Q: What does r2SCAN+rVV10 on r2SCAN geometries give for the recoil ejection of Br from the surface of initially bare Si(100), with buckled dimers (p(2×2)), then modified (added HBr: 6.8 per nm²) (kick along the outward normal to the Br atom, which has 1 Br-Si bond to the surface and is outermost, 1.18 nm² cell at 0 K) (remark: the same calculation in r2SCAN missed its lab check on differences between elements' cohesive energies)?
A: The frozen-atom removal energy (to take neutral Br far away with every atom frozen) is 3.99 eV.

Q: What does r2SCAN on HSE06 geometries give for the magnesium–oxygen complex (Mg_B–O_N) in h-boron nitride in P6₃/mmc (at the measured lattice, charge +1, spin 1/2, about Cs symmetry, nucleus: B with 3 N at 1.42 to 1.45 Å, 1.42 Å from the atom with the most spin, mean of 2 alike) (remark: in a test radical the isotropic part was over 25% off the all-electron value)?
A: The isotropic ¹¹B hyperfine coupling a is -13.7 MHz and the axial ¹¹B hyperfine coupling b (A∥ = a + 2b) is 2.48 MHz.

Q: What does harmonic transition-state theory on r2SCAN+rVV10//rev-vdW-DF2 give for the reaction MoH2Cp2* + H* → MoH2(Cp)* + CpH* on Si-terminated tetragonal MoSi2(112) precovered with 7.3 H per nm² (1.65 nm² cell) (remark: the same calculation in rev-vdW-DF2 missed its lab check on clean surfaces' barriers; the surface itself rearranges; the path may rise further; only an estimate, as no saddle converged; may be too fast, as any rise to the separated fragments isn't counted)?
A: The log10 of the forward rate constant in s⁻¹ (200 °C, per site at unit coverages) is -6.5, the log10 of the forward rate constant in s⁻¹ (300 °C, per site at unit coverages) is -3.2 and the log10 of the forward rate constant in s⁻¹ (400 °C, per site at unit coverages) is -0.9.

Task: estimate the HSE06 ΔSCF on r2SCAN+rVV10 geometries result for a C atom (in C2H5O; bonded to 3 H and C) of reacted EtOH (split into C2H5O (on Y) and H (on O)) on bare (111) surface of cubic bixbyite Y₂O₃ (at a coverage of 0.52/nm²) (remark: not checked against measurements; other products may be lower).
Answer: core-level C 1s binding-energy shift (relative to C bonded to 3 H and C in gaseous EtOH) -0.51 eV

Q: What does r2SCAN on r2SCAN+rVV10 geometries give for a C atom (bonded to 3 C and Hf; one of 2 alike) of intact adsorbed Hf(MeCp)2Me(OMe) on adsorbate-free Mo (110) facet (at a coverage of 0.65/nm²) (remark: partly dissociated, with a bond stretched by over 18%; at best metastable, as a reacted form is lower)?
A: The Bader charge of C (ground state) is -0.10 e, the Bader charge of C (with the core hole, counting its charge) is -1.27 e, the adsorbate's gain of Bader electrons with the core hole (which overstates the charge transfer) is 0.75 and the range of the initial-state C 1s shifts over the like atoms (highest less lowest) is 0.19 eV.

Task: estimate the DD-PBE0 on HSE06 geometries result for the nitrogen–tungsten complex (N_O–W_Hf) in HZO in Pc (polar orthorhombic phase, Hf and Zr in alternate (001) planes, charge -1, spin 1, on the O site with 2 Hf and 2 Zr at a mean 2.19 Å, about C1 symmetry, nucleus: Zr with 7 O at 2.04 to 2.25 Å, 3.44 Å from the atom with the most spin).
Answer: net spin on the atom (in its Voronoi cell) 0.005 electrons

Task: estimate the LAK on r2SCAN geometries result for an H atom (of a hydroxyl; nearest O at 0.994 and 1.71 Å; its O has Ga at 2.02 Å (which has 6 O), In at 2.26 Å (5 O), In at 2.35 Å (7 O)) at interstitial H (charge -1; as a hydroxyl; nearest metals Ga at 2.3 Å, Ga at 2.5 Å, In at 2.5 Å, Ga at 2.9 Å and In at 3.0 Å) in amorphous indium gallium oxide with an atomic In:Ga ratio of 1:2 (remark: such values missed their lab check, which had only other elements; a learned potential made the glass; metals trap two of the electrons, and in HSE06 such forms are almost never as stable as charge +1; includes a lasting rearrangement of the glass).
Answer: quadrupole coupling C_Q of ²H 0.204 MHz and field-gradient asymmetry η 0.08

Task: estimate the r2SCAN with semicore states result for a Ga atom (bonded to 5 O at 1.85 to 2.12 Å) in amorphous indium gallium oxide with an atomic In:Ga ratio of 1:5 (non-defective cell, melt-quench realization 3) (remark: such values missed their lab check; a learned potential made the glass; the sign means little, as η is near 1).
Answer: quadrupole coupling C_Q of ⁷¹Ga 16.7 MHz

Q: What does ωB97M-V//ωB97X-D3(BJ) give for the gas-phase dissociation Sn(OH)(iPr-amd)⁻ → Sn(OH) + iPr-amd⁻ (iPr-amd: N,N'-diisopropylacetamidinato) (remark: not checked against measurements; the ion is at best metastable; a dipole-bound anion wouldn't show in this basis)?
A: The dissociation energy at 0 K is 1.63 eV.

Task: estimate the PBEsol on rescaled r2SCAN geometries result for the complex of an interstitial H atom and a substitutional S_Ru defect in ruthenium in P6₃/mmc (supercell size: 96 sites) (remark: not checked against measurements; only an order of magnitude, with no vibrational entropy).
Answer: log10 of the equilibrium pairing constant (the pairs' concentration over the product of the lone atoms', all per host atom, in dilute solution at 100 °C) 3.5 and log10 of the equilibrium pairing constant (the pairs' concentration over the product of the lone atoms', all per host atom, in dilute solution at 400 °C) 2.2

Task: estimate the r2SCAN+rVV10//rev-vdW-DF2 result for TiF₃(a) → TiF₂(a) + F(a) on Ti₅Si₃(0001)-Si/Ti (remark: the same calculation in rev-vdW-DF2 missed its lab check; run without spin, with rev-vdW-DF2's change with spin added; the program warned about an electronic state).
Answer: activation barrier from the adsorbed reactant 0.66 eV

Q: What does transition-state theory on RPBE//r2SCAN+rVV10 give for the ligand transfer F* + SiFCl3 → Cl* + SiF2Cl2, which hands Cl to a top La atom (originally bonded to 9 F) on LaF3(0001) (1.33 nm² cell) (remark: r2SCAN+rVV10 missed its lab check on barriers; a lower path may exist; other bonds change too)?
A: The log10 of the rate of crossing the barrier in s⁻¹ (from the gas at 1 Torr, per free site, 150 °C) is -9.3, the log10 of the rate of crossing the barrier in s⁻¹ (from the gas at 1 Torr, per free site, 250 °C) is -7.4 and the log10 of the rate of crossing the barrier in s⁻¹ (from the gas at 1 Torr, per free site, 350 °C) is -6.1.

Q: What does r2SCAN give for a free-standing 0.39 nm thick (101) film of Ta2Si in I4/mcm (6 atomic layers, both faces Ta-terminated and cut 0.34 Å above the next Si layer, 300 K, current along [1-1-1]) (remark: not checked against measurements)?
A: The ballistic conductance per width (Fermi level shifted by -0.2 eV) is 3.29 G₀/nm, the ballistic conductance per width (Fermi level shifted by -0.1 eV) is 2.61 G₀/nm, the ballistic conductance per width (Fermi level shifted by +0.1 eV) is 1.94 G₀/nm and the ballistic conductance per width (Fermi level shifted by +0.2 eV) is 1.79 G₀/nm.

Q: What does r2SCAN on HSE06 geometries give for the calcium–silicon complex (Ca_Al–Si_Al) in α-alumina (charge +2, spin 1, about C1 symmetry, nucleus: Si with 6 O at 1.80 to 1.84 Å, part of the defect, 5.28 Å from the atom with the most spin)?
A: The net spin on the atom (in its Voronoi cell) is 0.000 electrons.

Task: estimate the HSE06 result for N on Si's site near the interface of SiO2 on Si(001) (model 2) (0.8 Å into the amorphous SiO2 from interface 1) (remark: one site in one model; a metastable level; includes a wider rearrangement of the stack; this method missed its lab check).
Answer: transition level above valence band of Si (0/-1) 0.10 eV

Q: What does HSE06 give for the sodium–titanium complex (Na_Mg–Ti_Mg) in magnesium oxide in Fm3̄m (charge -1, spin 1, about C2v symmetry, nucleus: O with 6 Mg at 2.10 to 2.11 Å, 4.72 Å from the atom with the most spin, mean of 4 alike)?
A: The principal ¹⁷O hyperfine value (smallest in size) is -0.21 MHz, the principal ¹⁷O hyperfine value (middle in size) is -0.21 MHz, the principal ¹⁷O hyperfine value (largest in size) is -0.58 MHz and the core-polarization part of the isotropic ¹⁷O hyperfine coupling is 0.02 MHz.